{"formula": "pristine Ru(0001)", "case": "surface Ru atom (bonded to 9 Ru, and to C and W of the adsorbate; level with the adsorbate-free surface's top heavy atom; one of 2 alike) beside the adsorbed product of the step W(CO)6 → W(CO)5* + CO*, areal coverage of 0.99 per square nanometer", "xc": "RPBE ΔSCF on r2SCAN+rVV10 geometries", "remark": "its lab check passed, but had no case like this; the product may have lower forms", "Ru 3d5/2 binding energy (referenced to the Fermi level, calibrated to one measured line) [eV]": 279.72, "Ru 3d5/2 relative binding energy (substrate line set to zero) [eV]": -0.27}
{"formula": "clean c-TaN(100) with a distorted structure", "case": "Ru atom (bonded to 7 C, and to Ta of the surface) of intact adsorbed Ru(EtCp)2, areal coverage of 0.65 per square nanometer", "xc": "r2SCAN ΔSCF on r2SCAN+rVV10 geometries", "remark": "its lab check passed, but had no case like this; the thin slab distorts; the surface is metastable, as it has a lower form; a lower magnetic state wasn't used; partly dissociated, with a bond stretched by over 18%; the slab is probably too thin, so it may be 0.4 eV off; its calibration, in a metal, may not carry over; a bond of the surface opens; less sure for a transition metal in a compound", "Ru 3d5/2 binding energy (referenced to the Fermi level, calibrated to one measured line) [eV]": 279.54}
{"formula": "clean (001)-oriented C54 TiSi2 surface", "case": "Ru atom (bonded to 4 C, and to 2 Si and 2 Ti of the surface) of intact adsorbed RuCp2, areal coverage of 0.64 per square nanometer", "xc": "r2SCAN ΔSCF on r2SCAN+rVV10 geometries", "remark": "its lab check passed, but had no case like this; the thin slab distorts; the surface is metastable, as it has a lower form; partly dissociated, with a bond stretched by over 18%; its calibration, in a metal, may not carry over; a bond of the surface opens; less sure for a transition metal in a compound", "Ru 3d5/2 binding energy (referenced to the Fermi level, calibrated to one measured line) [eV]": 279.25}
{"formula": "bare RuAl(110)", "case": "surface Ru atom (bonded to 6 Al and 4 Ru, and to 2 C of the adsorbate; 0.2 Å above the adsorbate-free surface's top heavy atom; one of 3 alike) beside intact adsorbed (benzene)(1,3-cyclohexadiene)ruthenium, coverage 1.00 per nm²", "xc": "r2SCAN ΔSCF on r2SCAN+rVV10 geometries", "remark": "its lab check passed, but had no case like this; partly dissociated, with a bond stretched by over 18%; its calibration, in a metal, may not carry over; at best metastable, as a reacted form is lower", "Ru 3d5/2 binding energy (referenced to the Fermi level, calibrated to one measured line) [eV]": 279.00}
{"formula": "amorphous HfO2 surface with F at an areal density of 6.7 atoms/nm²", "case": "Ru atom (bonded to 10 C) of intact adsorbed Ru(EtCp)2, areal coverage of 0.84 per square nanometer", "xc": "r2SCAN ΔSCF on r2SCAN+rVV10 geometries", "remark": "its lab check passed, but had no case like this; one small patch, and a learned potential made the glass; the surface is metastable, as it has a lower form; its calibration, in a metal, may not carry over; less sure for a transition metal in a compound", "Ru 3d5/2 core ionization energy (relative to the vacuum level of the surface with no adsorbate, calibrated using one experimental peak) [eV]": 285.70}
{"formula": "hydroxylated monoclinic ZrO2(-111), with 4.5 bridging OH per nm²", "case": "Ru atom (bonded to 7 C) of intact adsorbed tricarbonyl(1,3-cyclohexadiene)ruthenium, coverage 0.75 per nm²", "xc": "HSE06 ΔSCF on r2SCAN+rVV10 geometries", "remark": "its lab check passed, but had no case like this; its calibration, in a metal, may not carry over; less sure for a transition metal in a compound", "Ru 3d5/2 core ionization energy (relative to the vacuum level of the surface with no adsorbate, calibrated using one experimental peak) [eV]": 286.82}